DFT results

[Meep, on r2SCAN with the gap of G0W0@r2SCAN] BiCoTeO6 [P-31c], gap: G0W0, wavelength: 365, period: 100, width: 30, height: 150: wire-grid polarisation extinction ratio for 365 nm light = 4.8 dB, transmittance of the wire-grid polariser at a wavelength of 365 nm = 87 %
[Meep, on r2SCAN with the gap of HSE06] NaNbO2 [P63/mmc]: wire-grid polarisation extinction ratio for 365 nm light = 17.1 dB, transmittance of the wire-grid polariser at a wavelength of 365 nm = 73 %
[Meep, on r2SCAN] Hf3ZrN [No. 12]: wire-grid polarisation extinction ratio for 365 nm light = 25.5 dB, transmittance of the wire-grid polariser at a wavelength of 365 nm = 65 %
[Meep, on r2SCAN+rVV10] Y3Pd3Sb4 [No. 220]: wire-grid polarisation extinction ratio for 365 nm light = 39.2 dB, transmittance of the wire-grid polariser at a wavelength of 365 nm = 63 %
[Meep, on r2SCAN] TiNb2C3 [No. 12], gap: HSE06, wavelength: 365, period: 100, width: 30, height: 75: wire-grid polarisation extinction ratio for 365 nm light = 21.3 dB, transmittance of the wire-grid polariser at a wavelength of 365 nm = 79 %
[Meep, on r2SCAN] YCu4Hg [No. 216]: wire-grid polarisation extinction ratio for 365 nm light = 24.3 dB, transmittance of the wire-grid polariser at a wavelength of 365 nm = 66 %
[Meep, on r2SCAN with the gap of HSE06] ZnCr3(SO4)6 [R3], gap: HSE06, wavelength: 365, period: 100, width: 30, height: 150: wire-grid polarisation extinction ratio for 365 nm light = 0.3 dB, transmittance of the wire-grid polariser at a wavelength of 365 nm = 94 %
[Meep, on r2SCAN] Zr2Co6B [No. 225]: wire-grid polarisation extinction ratio for 365 nm light = 33.3 dB, transmittance of the wire-grid polariser at a wavelength of 365 nm = 69 %
[Meep, on r2SCAN] ZrTi2N2 [No. 164]: wire-grid polarisation extinction ratio for 365 nm light = 23.2 dB, transmittance of the wire-grid polariser at a wavelength of 365 nm = 66 %
[Meep, on r2SCAN] Er5HgTl3 [No. 193]: wire-grid polarisation extinction ratio for 365 nm light = 22.0 dB, transmittance of the wire-grid polariser at a wavelength of 365 nm = 65 %
[Meep, on r2SCAN+rVV10 with the gap of HSE06] CdInSbTe [No. 160]: wire-grid polarisation extinction ratio for 365 nm light = 23.8 dB, transmittance of the wire-grid polariser at a wavelength of 365 nm = 68 %
[Meep, on r2SCAN] Sc10Ga3Sb3 [No. 189]: wire-grid polarisation extinction ratio for 365 nm light = 21.7 dB, transmittance of the wire-grid polariser at a wavelength of 365 nm = 66 %
[Meep, on r2SCAN+rVV10] Fe7Al3 [No. 166]: wire-grid polarisation extinction ratio for 365 nm light = 26.9 dB, transmittance of the wire-grid polariser at a wavelength of 365 nm = 66 %
[Meep, on r2SCAN] Ta2CrB2 [No. 127]: wire-grid polarisation extinction ratio for 365 nm light = 38.7 dB, transmittance of the wire-grid polariser at a wavelength of 365 nm = 63 %
[Meep, on r2SCAN] ZrS5 [No. 63]: wire-grid polarisation extinction ratio for 365 nm light = 15.2 dB, transmittance of the wire-grid polariser at a wavelength of 365 nm = 66 %
[Meep, on r2SCAN] YSc2Rh [Pnma]: wire-grid polarisation extinction ratio for 365 nm light = 28.0 dB, transmittance of the wire-grid polariser at a wavelength of 365 nm = 66 %
[Meep, on r2SCAN] NaSr3 [No. 221]: wire-grid polarisation extinction ratio for 365 nm light = 4.0 dB, transmittance of the wire-grid polariser at a wavelength of 365 nm = 42 %
[Meep, on r2SCAN] Pd3Sn2As [No. 36]: wire-grid polarisation extinction ratio for 365 nm light = 26.2 dB, transmittance of the wire-grid polariser at a wavelength of 365 nm = 67 %
[Meep, on r2SCAN] B2 PdBe [No. 221]: wire-grid polarisation extinction ratio for 365 nm light = 21.8 dB, transmittance of the wire-grid polariser at a wavelength of 365 nm = 64 %
[Meep, on r2SCAN] Y5GeSi2 [I4/mcm]: wire-grid polarisation extinction ratio for 365 nm light = 21.6 dB, transmittance of the wire-grid polariser at a wavelength of 365 nm = 66 %
[Meep, on r2SCAN] Hf4GaN2 [No. 63], gap: HSE06, wavelength: 365, period: 40, width: 12, height: 150: wire-grid polarisation extinction ratio for 365 nm light = 26.0 dB, transmittance of the wire-grid polariser at a wavelength of 365 nm = 81 %
[Meep, on r2SCAN+U with the gap of HSE06] Gd3CuO6 [No. 2]: wire-grid polarisation extinction ratio for 365 nm light = 9.6 dB, transmittance of the wire-grid polariser at a wavelength of 365 nm = 76 %
[Meep, on r2SCAN with the gap of HSE06] MnTi2S6 [No. 12]: wire-grid polarisation extinction ratio for 365 nm light = 16.9 dB, transmittance of the wire-grid polariser at a wavelength of 365 nm = 70 %
[Meep, on r2SCAN] Sc2ZnN [No. 194]: wire-grid polarisation extinction ratio for 365 nm light = 16.4 dB, transmittance of the wire-grid polariser at a wavelength of 365 nm = 67 %
[Meep, on r2SCAN] CuMgS3 [No. 15], gap: own, wavelength: 365, period: 100, width: 30, height: 150: wire-grid polarisation extinction ratio for 365 nm light = 10.5 dB, transmittance of the wire-grid polariser at a wavelength of 365 nm = 76 %
[Meep, on r2SCAN] PrFeGe3 [No. 107]: wire-grid polarisation extinction ratio for 365 nm light = 36.5 dB, transmittance of the wire-grid polariser at a wavelength of 365 nm = 65 %
[Meep, on r2SCAN] Tc2N [No. 194]: wire-grid polarisation extinction ratio for 365 nm light = 43.1 dB, transmittance of the wire-grid polariser at a wavelength of 365 nm = 64 %
[Meep, on r2SCAN] Sc3Pd4 [R-3]: wire-grid polarisation extinction ratio for 365 nm light = 27.8 dB, transmittance of the wire-grid polariser at a wavelength of 365 nm = 65 %
[Meep, on r2SCAN+U with the gap of HSE06] Sr3Ni2O5 [No. 71]: wire-grid polarisation extinction ratio for 365 nm light = 3.4 dB, transmittance of the wire-grid polariser at a wavelength of 365 nm = 89 %
[Meep, on r2SCAN] Ca6BiO8 [No. 225]: wire-grid polarisation extinction ratio for 365 nm light = 1.7 dB, transmittance of the wire-grid polariser at a wavelength of 365 nm = 89 %
[Meep, on r2SCAN] Au2ZrAl [No. 225]: wire-grid polarisation extinction ratio for 365 nm light = 28.9 dB, transmittance of the wire-grid polariser at a wavelength of 365 nm = 65 %
[Meep, on r2SCAN+U] V3MoO6 [No. 146], gap: own, wavelength: 365, period: 100, width: 30, height: 150: wire-grid polarisation extinction ratio for 365 nm light = 6.8 dB, transmittance of the wire-grid polariser at a wavelength of 365 nm = 83 %